Formula & Symmetry & Functional & Longitudinal sound speed in the polycrystalline material [km/s] & Transverse wave speed c_T in a polycrystalline solid [km/s] & Debye temperature Θ_D from the average sound velocity [K] \\
\hline
BaCa2Sr3F6 & C2/m & GGA-PBEsol & 4.244 & 2.175 & 252.9 \\
ZrNbAl3Ga & R3m & HSE & 6.863 & 4.156 & 538.4 \\